Calculated properties

- 4H-silicon carbide (space group P63mc), C-Al pair (C_i–Al_Si), 4H, q = 0, Cs symmetry: r2SCAN d(C–C) at the defect 1.286 angstrom, net μ_spin 1 Bohr magnetons
- (-111)-oriented monoclinic HfO2 after surface hydroxylation (2.3 × 10¹⁴ terminal and 2.3 × 10¹⁴ bridging OH groups/cm²), C atom (in C8H11O2Si; bonded to 2 C and Si) of the adsorbed product of the step O-H* + SiPh(OMe)3 → O-SiPh(OMe)2* + MeOH, coverage 0.76 × 10¹⁴ cm⁻²: r2SCAN+rVV10 (remark: the product may have lower forms) bonded C–C distance 1.40 angstrom, bond distance R(C–Si) 1.89 angstrom, vertical offset Δz from the highest non-H atom of the pre-adsorption surface 2.3 angstrom